Formula	Space group	System	Theory	Remark	Result
NbTi3Si2Ge2	Pmmm	+0.75% uniaxial strain along [010]	PBEsol	doubtful: the k-mesh, or the interpolation on it, may be too coarse	near-Fermi-level density of states (DOS, window half-width ≈ 0.2 eV) 0.614 states/eV per atom
Pb2HfRuO6 (lead hafnium ruthenium oxide)	P4mm, #99	-	PBE	-	atomic volume 13.6 Å3/atom
Zr2N2O	I4/mmm, #139	-	PBEsol	doubtful	CBM effective mass 0.31 m_e
Ag3Ga3Se2STe3	-	sheet	PBEsol	doubtful	work function φ 5.22 eV
CsLaAu4O8 (cesium lanthanum gold oxide)	I-4, #82	-	MACE-MPA-0+D3(BJ) (machine-learned potential)	-	B0 100 GPa
L12 LuAl3	-	-	PBE	-	orientationally averaged unscreened plasma frequency 6.050 eV; product of resistivity and electron mean free path, averaged over directions 12.52 10⁻¹⁶ Ω m²; Voigt-Reuss-Hill Poisson ratio ν_VRH 0.186; longitudinal sound velocity vl (polycrystalline) 5.335 km/s; polycrystalline shear wave velocity 3.314 km/s; ΘD (elastic) 411.9 K
CdSiN2	P3m1, #156	-	r2SCAN0	-	calculated bandgap 1.34 eV
Li4TaCo3O8 (lithium tantalum cobalt oxide)	R-3m, #166	-4.5% uniaxial strain along [0001], other dimensions held	RPBE	-	largest on-site spin moment 2.673 μ_B
CaHBr	P63/mmc, #194	-	PBE	-	frequency of the lowest Γ-point optical mode (negative values denote imaginary frequencies) 69.48 cm-1; average ε∞ 4.178
Hf4C3N	R-3m	-0.5% biaxial strain in the (0001) plane	AM05	-	near-Fermi-level density of states (DOS, window half-width ≈ 0.2 eV) 0.152 states/eV per atom
CaZnO2 (calcium zinc oxide)	P3m1, #156	-1% biaxial strain in the (0001) plane	rigid-ion Morse (force field)	-	elastic strain energy 1.794 meV/atom; avg. in-plane stress (+ = tension) -2.588 GPa
InAuO (indium gold oxide)	P4/mmm, #123	-	WC	doubtful: it relaxed to a cell whose proportions differ from the given one's by over 8%	atomic volume 17.3 Å3/atom
WMo3N4 (tungsten molybdenum nitride)	C2/m, #12	-0.75% biaxial strain in the (001) plane	PBE	-	longest Mo bond length in the first coordination shell 2.200 Å; strain along the (001) plane normal 0.524 %
intermetallic MoCo9	P-6m2, #187	-	PET-OMat-S (machine-learned potential)	without LO-TO splitting	highest phonon wavenumber at q = 0 (without LO–TO splitting) 269 cm-1
tetragonal rutile SnO2	-	+2% uniaxial strain along [100], other dimensions held	PBEsol	-	mh* (harmonic average over directions) 1.472 m_e; uniaxial stress (+ tensile, − compressive) 4.397 GPa
SnTi2CGe2	P3m1, #156	on the lattice of SnSi2CGe2	PBE	-	calculated bandgap 0.00 eV